According to PBEsol ΔSCF on r²SCAN+rVV10 geometries, a surface Zn atom (bonded to 4 O, and to I of the adsorbate; 1.1 Å below the adsorbate-free surface's top heavy atom) beside the adsorbed product of the step O-H* + SnI4 → O-SnI3* + HI on hydroxylated wz-ZnO(0001) (5.6 μ-OH nm⁻²) (coverage 0.92 × 10¹⁴ cm⁻²) (remark: its lab check passed, but had no case like this; the slab has an unscreened polarization field; the slab's own field lowers the top's lines by roughly 0.2 eV against the substrate's; the product may have lower forms) has a Zn 2p3/2 core-level shift with respect to the substrate line of 0.30 eV.